ωB97X-D3(BJ) gives gaseous SeCl(SMe)⁺ (doublet, cation of: chloro(methanethiolato)selenium) a zero-point energy of 1.113 eV, a lowest harmonic wavenumber of 64 cm-1 and a highest harmonic wavenumber of 3198 cm-1.